{"formula": "orthorhombic Cd3 Mn1 Te4", "sg": "Pmn2_1", "xc": "r2SCAN+rVV10", "density [g/cm³]": 5.55, "energy above competing phases [meV/atom]": 9, "cohesive energy [eV/atom]": 2.70}
{"formula": "orthorhombic Cr1 Cs1 F5", "sg": "Pnma", "xc": "r2SCAN+rVV10", "density [g/cm³]": 4.07, "energy above competing phases [meV/atom]": -36, "cohesive energy [eV/atom]": 4.28}
{"formula": "orthorhombic Hg1 Np1 O4", "sg": "Cmmm", "xc": "r²SCAN", "density [g/cm³]": 8.99, "cohesive energy [eV/atom]": 4.82}
{"formula": "Li2Fe3MoO6", "sg": "Cm", "xc": "r2SCAN+U", "density [g/cm³]": 5.31}
{"formula": "Pd2Ga", "sg": "P-62m", "xc": "GGA-PBE", "density [g/cm³]": 10.35, "cohesive energy [eV/atom]": 3.93, "states at Fermi level [per eV per atom]": 0.47}
{"formula": "hexagonal P1 Te3 V3", "sg": "P6_3/m", "xc": "r²SCAN", "density [g/cm³]": 5.73, "cohesive energy [eV/atom]": 4.08}
{"formula": "orthorhombic B3 Mo1 Y1", "sg": "Cmcm", "xc": "GGA-PBE", "density [g/cm³]": 6.44, "energy above competing phases [meV/atom]": 171, "cohesive energy [eV/atom]": 6.30, "states at Fermi level [per eV per atom]": 0.26}
{"formula": "orthorhombic dilanthanum trisulfide", "sg": "Cmcm", "xc": "r2SCAN+rVV10", "density [g/cm³]": 4.67, "energy above competing phases [meV/atom]": 73, "cohesive energy [eV/atom]": 6.00, "lab value": "La2S3 (phase not stated): density 4.91 g/cm³ (given as specific gravity), cohesive energy 6.04 eV per atom (heats of formation)"}
{"formula": "tetragonal Si1 W2", "sg": "I4/mcm", "xc": "r²SCAN", "density [g/cm³]": 15.20, "energy above competing phases [meV/atom]": 19, "cohesive energy [eV/atom]": 7.00, "states at Fermi level [per eV per atom]": 0.54}
{"formula": "hexagonal Ge1 Mn1 Pd1", "sg": "P-62m", "xc": "r²SCAN", "density [g/cm³]": 8.42, "energy above competing phases [meV/atom]": -23, "cohesive energy [eV/atom]": 4.14, "states at Fermi level [per eV per atom]": 0.41}
{"formula": "tetragonal Al1 Si2 Yb2", "sg": "P4/mbm", "xc": "r²SCAN", "density [g/cm³]": 7.15, "energy above competing phases [meV/atom]": -24, "cohesive energy [eV/atom]": 4.05, "states at Fermi level [per eV per atom]": 0.92}
{"formula": "I2O5", "sg": "P21/c", "xc": "r2SCAN+rVV10", "density [g/cm³]": 5.30, "energy above competing phases [meV/atom]": -59, "cohesive energy [eV/atom]": 2.74, "lab value": "density 4.98 g/cm³ (298 K)"}